Computed values

a-HfO2 (6.7 OH/nm²), surface Hf atom (bonded to 6 O, and to N of the adsorbate; 3.2 Å below the adsorbate-free surface's top heavy atom) beside intact adsorbed HNMe2, coverage 0.84 × 10¹⁴ cm⁻² | r²SCAN+rVV10 (remark: one small patch, and a learned potential made the glass) | distance from Hf to its nearest bonded O neighbour: 2.02 Å | largest bond length d(Hf–O): 2.26 Å | Hf–N bond length to the adsorbate: 2.43 Å